Calculated properties

We ran HSE on trigonal Ge2 In3 O14 Sr3 Ta1 (#150) and found that its calculated E_gap is 4.52 eV. When Pd2Pt7AuAg (Cm) (+1% biaxial strain in the (010) plane) is calculated with EAM (force field), the average volume per atom is 15.2 Å^3/atom.